Calculated properties

## H/Si(100)-(2×1) (1 H per dimer atom) vs a-SiO2 (OH density 4.1 nm⁻²), initial uptake of tricarbonyl(trimethylenemethane)ruthenium after the inhibitor trimethoxy(propyl)silane (100 Pa; a layer with a one-molecule gap in each cell wherever it stays), P_prec = 10 Pa
transition-state theory on r2SCAN+rVV10 (no better than guessing on published processes) results
remark: this method missed its lab check on sticking probabilities; first steps on ideal surfaces, not a film's selectivity; one patch of a glass that a learned potential made; the reference surface relaxed to a lower form; the slab has a lower form; this approach missed its lab check on selectivity; uptake on H-terminated Si is rough
log10 of the uptake rate on hydrogen-terminated silicon relative to SiO2 at 150 °C: -10.1